First-principles data

Formula  System  Method  Remark  Initial-state O 1s binding energy relative to the average for oxygen in the defect-free film [eV]  Change in the atom's initial-state O 1s binding energy on introducing the defect [eV]
low-density amorphous InGaZnO₄ (5.53 g/cm³)  O atom (bonded to 1 Ga and 2 Zn; 3.09 Å from the defect) at interstitial H (charge -1; as H on metal; nearest metals Ga at 1.7 Å, Zn at 1.8 Å, Zn at 2.1 Å, Zn at 3.3 Å and Ga at 3.7 Å)  DFT (r2SCAN)  not checked against measurements; a learned potential made the glass; usually not the lowest form at this charge; includes a lasting rearrangement of the glass; without the cell's charged background, about 0.2 eV higher per unit of positive charge; with the core hole its sign may differ  -0.64  -0.08